- aluminum ejected from its site in the AlN lattice: PBEsol Born-Oppenheimer dynamics with relativistic knock-on kinematics minimum electron energy for atomic displacement 227 keV
- thallium ejected from its lattice site in GaAs under an applied strain of −1.7%: PBEsol Born-Oppenheimer dynamics with relativistic knock-on kinematics minimum electron energy for atomic displacement 528 keV
- cadmium ejected from its lattice site in AlAs under an applied strain of +2%: VASP (LDA) minimum electron energy for atomic displacement 291 keV, Frenkel defect energy 3.91 eV, recombination barrier 0.261 eV, relaxation volume of the pair -4.36 Å3
- Tl knocked out of GaP at −1% strain: VASP (LDA) minimum electron energy for atomic displacement 783 keV, Frenkel defect energy 6.43 eV, recombination barrier 0.165 eV, relaxation volume of the pair -4.01 Å3
- tin ejected from its lattice site in GaAs under an applied strain of −2%: VASP (LDA) minimum electron energy for atomic displacement 490 keV, Frenkel defect energy 5.23 eV, recombination barrier 0.871 eV, relaxation volume of the pair -5.23 Å3
- cadmium ejected from its lattice site in GaAs under an applied strain of −2%: PBEsol Born-Oppenheimer dynamics with relativistic knock-on kinematics minimum electron energy for atomic displacement 272 keV
- thallium ejected from its lattice site in GaSb under an applied strain of −1.2%: PBEsol Born-Oppenheimer dynamics with relativistic knock-on kinematics minimum electron energy for atomic displacement 473 keV
- cadmium ejected from its lattice site in GaN under an applied strain of −2.5%: PBEsol Born-Oppenheimer dynamics with relativistic knock-on kinematics minimum electron energy for atomic displacement 618 keV
- cadmium ejected from its lattice site in GaP under an applied strain of +0.8%: PBEsol Born-Oppenheimer dynamics with relativistic knock-on kinematics minimum electron energy for atomic displacement 275 keV
- mercury ejected from its lattice site in InAs under an applied strain of −2%: PBEsol Born-Oppenheimer dynamics with relativistic knock-on kinematics minimum electron energy for atomic displacement 327 keV
- mercury ejected from its lattice site in GaP under an applied strain of −1.72%: PBEsol Born-Oppenheimer dynamics with relativistic knock-on kinematics minimum electron energy for atomic displacement 434 keV